Computed values

r²SCAN predicts that Al on Zn's site next to a vacancy of Zn in wurtzite ZnO in P63mc (charge -1, C1 symmetry, local vibrational mode: the 6th highest of 7 found about its light atoms, in a phonon gap) (remark: the defect has a further local mode, which wasn't calculated) has a share of the mode's kinetic energy (on the defect's Al) of 0.19, a share of the mode's kinetic energy (on an O 1.79 Å from the defect's Al) of 0.11, a share of the mode's kinetic energy (on an O 1.80 Å from the defect's Al, the higher in share of 2 such) of 0.10, a share of the mode's kinetic energy (on an O 1.73 Å from the defect's Al) of 0.05 and a share of the mode's kinetic energy (on an O 1.80 Å from the defect's Al, the lower in share of 2 such) of 0.05.
r²SCAN gives Mg on Hf's site next to N on O's site in HfZrO4 in Pc (polar orthorhombic phase, Hf and Zr in alternate (001) planes, charge -1, at a 3-fold site of O, C1 symmetry, local vibrational mode: the only one, mainly a stretch of O-N) (remark: may lie within the host's longitudinal optical band) a share of the mode's kinetic energy (on the defect's N) of 0.61 and a share of the mode's kinetic energy (on an O 1.52 Å from the defect's N) of 0.34.
r²SCAN predicts that a pair made of a B dopant on a Ga site and a Sc dopant on a Ga site in α-gallium nitride (charge 0, Cs symmetry, local vibrational mode: the 4th highest of 6, in a phonon gap) has a share of the mode's kinetic energy (on the defect's B) of 0.22, a share of the mode's kinetic energy (on an N 1.64 Å from the defect's B) of 0.18, a share of the mode's kinetic energy (on an N 1.65 Å from the defect's B) of 0.17, a share of the mode's kinetic energy (on an N 1.75 Å from the defect's B) of 0.13, a share of the mode's kinetic energy (on an N 1.61 Å from the defect's B) of 0.11 and an angle of the motion from the c axis (for the defect's B) of 87 degrees.
r²SCAN predicts that a pair made of an Al dopant on an Y site and an Al dopant on an Y site in cubic yttrium oxide in Ia-3 (charge 0, C1 symmetry, local vibrational mode: the highest of 3, mainly a stretch of O-Al) (remark: the structure may be metastable in r2SCAN) has a share of the mode's kinetic energy (on an O 1.82 Å from the defect's Al) of 0.31, a share of the mode's kinetic energy (on the defect's Al with the shorter distance to its nearest O) of 0.16, a share of the mode's kinetic energy (on a nearby O) of 0.12, a share of the mode's kinetic energy (on an O 1.86 Å from the defect's Al) of 0.07, a share of the mode's kinetic energy (on an O 1.85 Å from the defect's Al) of 0.04 and a share of the mode's kinetic energy (on the defect's Al with the longer distance to its nearest O) of 0.02.